Computed values

formula	symmetry	method	result	expt.
Ho$_{2}$ScSiSe$_{2}$	Immm	DFT (r2SCAN)	density 6.79 g/cm³; energy above competing phases 27 meV/atom; states at Fermi level 0.29 per eV per atom	-
ruthenium tetraboride	Pnnm	r²SCAN+rVV10	density 5.86 g/cm³; energy above competing phases 174 meV/atom; cohesive energy 6.39 eV/atom; states at Fermi level 0.20 per eV per atom	-
hexagonal zirconium monoxide	P$\bar{6}$2m	DFT-PBEsol	density 7.07 g/cm³; energy above competing phases -63 meV/atom; states at Fermi level 0.04 per eV per atom	-
SrPt$_{5}$Si$_{2}$	Immm	DFT (r2SCAN)	density 13.62 g/cm³; energy above competing phases 4 meV/atom; cohesive energy 5.82 eV/atom; states at Fermi level 0.31 per eV per atom	-
CaAl2Si2-type BaMg$_{2}$As$_{2}$	P$\bar{3}$m1	r²SCAN+rVV10	density 4.18 g/cm³; energy above competing phases -126 meV/atom; cohesive energy 3.55 eV/atom	-
Dy$_{3}$Se$_{4}$	I$\bar{4}$3d	DFT (r2SCAN)	density 8.20 g/cm³; energy above competing phases 127 meV/atom; states at Fermi level 0.66 per eV per atom	-
Gd$_{15}$Cu$_{16}$VO$_{48}$	R3	hybrid DFT (HSE06)	density 7.94 g/cm³; energy above competing phases 167 meV/atom	-
monoclinic yttrium oxide	-	DFT (r2SCAN)	density 5.45 g/cm³; energy above competing phases 35 meV/atom; cohesive energy 7.18 eV/atom	density 5.41 g/cm³ (monoclinic, theoretical (X-ray) density); Y2O3 (Ia-3): cohesive energy 7.257 eV per atom (heats of formation)
Sc$_{5}$Sb$_{2}$	Cmcm	r²SCAN+rVV10	density 4.79 g/cm³; energy above competing phases 22 meV/atom; cohesive energy 4.57 eV/atom; states at Fermi level 0.89 per eV per atom	-
CaRh2B2C	I4/mmm	DFT (r2SCAN)	density 6.26 g/cm³; cohesive energy 5.95 eV/atom; states at Fermi level 0.574 per eV per atom	-
HfNbTe$_{4}$	P$\bar{3}$m1	r²SCAN+rVV10	density 7.50 g/cm³; energy above competing phases 41 meV/atom; cohesive energy 4.63 eV/atom; states at Fermi level 0.38 per eV per atom	-
Fe3Pt13	Amm2	DFT (r2SCAN)	density 18.80 g/cm³; energy above competing phases 97 meV/atom; cohesive energy 5.64 eV/atom; states at Fermi level 0.78 per eV per atom	-
KCuTe	P6$_{3}$/mmc	r²SCAN+rVV10	density 4.56 g/cm³; energy above competing phases 2 meV/atom; cohesive energy 3.21 eV/atom	-
NiCoO$_{3}$	P$\bar{1}$	r²SCAN+U	density 6.02 g/cm³; energy above competing phases 65 meV/atom	-
Ruddlesden-Popper Sr$_{3}$Fe$_{2}$O$_{7}$	-	r²SCAN+U	density 5.41 g/cm³; states at Fermi level 0.092 per eV per atom	-
CaAg$_{2}$Bi$_{2}$	P4/nmm	DFT (r2SCAN)	density 8.13 g/cm³; energy above competing phases 121 meV/atom; cohesive energy 2.75 eV/atom; states at Fermi level 0.23 per eV per atom	-
MgIrIn$_{4}$	I4/mcm	DFT (r2SCAN)	density 8.63 g/cm³; energy above competing phases -19 meV/atom; cohesive energy 3.33 eV/atom; states at Fermi level 0.40 per eV per atom	-
MgNiMnO4	P4122	r²SCAN+U	density 4.69 g/cm³; energy above competing phases -5 meV/atom	-
Tl$_{2}$HgCl$_{8}$	C2/m	r²SCAN+rVV10	density 4.95 g/cm³; energy above competing phases 23 meV/atom; cohesive energy 2.34 eV/atom	-
ZrCoNi	Imma	DFT (r2SCAN)	density 8.36 g/cm³; energy above competing phases 61 meV/atom; cohesive energy 5.31 eV/atom; states at Fermi level 0.85 per eV per atom	-
PtVO$_{4}$	Cmmm	r²SCAN+U	density 8.29 g/cm³; energy above competing phases 6 meV/atom	-
CuZn$_{2}$InS$_{4}$	Pmn2$_{1}$	DFT (r2SCAN)	density 4.45 g/cm³; energy above competing phases 8 meV/atom; cohesive energy 3.42 eV/atom	-
Mg$_{7}$Ga	P$\bar{6}$m2	DFT (r2SCAN)	density 2.33 g/cm³; energy above competing phases 37 meV/atom; cohesive energy 1.88 eV/atom; states at Fermi level 0.35 per eV per atom	-
La$_{2}$Rh$_{2}$Au	Cmmm	DFT (r2SCAN)	density 9.73 g/cm³; energy above competing phases 8 meV/atom; cohesive energy 5.23 eV/atom; states at Fermi level 0.55 per eV per atom	-